Simulation summary

We ran r2SCAN on r2SCAN+rVV10 geometries on a Pca2_1 Hf₀.₅Zr₀.₅O₂ (001) slab in vacuum (6 cation layers) (P along c, Hf and Zr in alternate planes, 1×2 periodicity, 2 OH⁻ on the positive polar surface and 2 H⁺ on the negative polar surface, doping 2 Sc_Hf and 1 V_O per 53 Å², dopant sites in the top cation layer of the negative polar surface) (remark: not checked against measurements; sensitive to the arrangement of H) and found that its dopant-induced shift in the vacuum-level step ΔE_vac (P+ surface minus P− surface) is 0.07 eV.
We ran r2SCAN with HSE06 band edges on a bismuth atom occupying an aluminum lattice site in alpha-AlF3 (R-3c) (remark: such peaks were too low in GaN) and found that its luminescence band maximum for radiative capture of an electron by the defect with charge +1 is 6.59 eV.
We ran HSE06//r2SCAN+rVV10 on the removal of one surface atom as CCl2(g) on diamond(100)-(2×1) whose dimer atoms each carry one H, with 2.0 HCl adsorbed per nm² (1.01 nm² supercell) (remark: not checked against measurements; a rebuilt layer, which a real surface needn't reach; an upper bound) and found that its removal energy at the easiest site found, with any ligands taken from the surface is 6.25 eV.
We ran harmonic transition-state theory on r2SCAN+rVV10//rev-vdW-DF2 on the reaction Ir(acac)(CO)2* → Ir(CO)2* + acac* on Ir(211) precovered with 7.7 NH per nm² (1.82 nm² cell, acac: acetylacetonate) (remark: the same calculation in rev-vdW-DF2 missed its lab check on clean surfaces' barriers; it may split as it lands; may be too fast, as any rise to the separated fragments isn't counted) and found that its log10(k_f/s⁻¹) at 200 °C is 9.0, its log10(k_f/s⁻¹) at 300 °C is 9.7 and its log10(k_f/s⁻¹) at 400 °C is 10.2.
We ran G0W0@ωB97X-D3(BJ)//ωB97X-D3(BJ) on gaseous CuH (name: copper monohydride) (remark: not checked against measurements) and found that its binding energy of the occupied level numbered 1 from the HOMO, degenerate sets counted once is 9.0 eV, its binding energy of the occupied level numbered 2 from the HOMO, degenerate sets counted once is 10.4 eV and its binding energy of the occupied level numbered 3 from the HOMO, degenerate sets counted once is 11.6 eV.
When As on N's site next to Li on Ga's site in wurtzite GaN (P63mc) (charge -1, spin 1/2, about C3v symmetry, nucleus: Ga with 3 N at 1.93 to 1.95 Å and 1 As at 2.30 Å, 2.3 Å from the atom with the most spin, mean of 3 alike) is calculated with DFT-HSE06, the ⁶⁹Ga quadrupolar coupling constant C_Q is -8.06 MHz, the η_EFG is 0.46, the Voronoi spin population of the atom is 0.026 electrons, the net p-electron spin within the atom's projector augmented-wave sphere is 0.007 electrons and the d-orbital spin population in the atom's PAW sphere is 0.005 electrons.
When the silicon–nitrogen complex (Si_{Ge}–N_{O}) in rutile germanium oxide (P4₂/mnm) (charge 0, spin 1/2, about C2v symmetry, nucleus: N with 1 Si at 1.89 Å and 2 Ge at 1.93 Å, part of the defect and with the most spin) is calculated with DFT-HSE06, the principal component of A(¹⁴N) with the smallest absolute value is -7.73 MHz, the principal component of A(¹⁴N) with the second-largest magnitude is -8.84 MHz, the largest-magnitude principal component of the nitrogen-14 hyperfine interaction is 118 MHz and the core contribution to A_iso(¹⁴N) is -43.0 MHz.
We ran r2SCAN+rVV10 on the reaction H(surface) + 1/2 I2(g) → I(surface) + 1/2 H2(g) on Si(110), with one H on each top Si atom, after replacing 9.6 H per nm² by I (1.25 nm² cell) (remark: this method missed its lab check on metals; a rebuilt layer, which a real surface needn't reach) and found that its average reaction energy from zero to this coverage is -0.56 eV.